Calculated properties

isotropic Eliashberg theory in r²SCAN gives ZrTaN in P4/nmm, no. 129 a T_c obtained from the isotropic Eliashberg equations with the r²SCAN functional of 1.9 K.
isotropic Eliashberg theory in r²SCAN gives Ti2GaN in P63/mmc a T_c obtained from the isotropic Eliashberg equations with the r²SCAN functional of 0.0 K.
isotropic Eliashberg theory in r²SCAN predicts that HfTiN2 in R-3m has a T_c obtained from the isotropic Eliashberg equations with the r²SCAN functional of 10.5 K.
isotropic Eliashberg theory in r²SCAN gives Dy2Al3Si2 in C2/m, no. 12 a T_c obtained from the isotropic Eliashberg equations with the r²SCAN functional of 0.0 K.